a-In–Ga–Zn–O with cation ratio In:Ga:Zn = 5:1:6, metal atom (of those within 4 Å) whose 1s level changes most at interstitial H (charge +1) by HSE06 on r2SCAN geometries (remark: such values missed their lab check, which had only other elements; a learned potential made the glass; some sites include a lasting rearrangement of the glass) => average magnitude of C_Q = e²qQ/h for ¹¹⁵In over 13 sites where the species is In 237 MHz, ¹¹⁵In nuclear quadrupole coupling constant C_Q (absolute value, minimum over 13 indium sites) 134 MHz, unsigned quadrupolar coupling C_Q of the ¹¹⁵In nucleus, greatest value among 13 sites where the species is In 362 MHz, standard deviation (1σ) of the magnitude of the ¹¹⁵In quadrupolar coupling constant C_Q over 13 In sites 67 MHz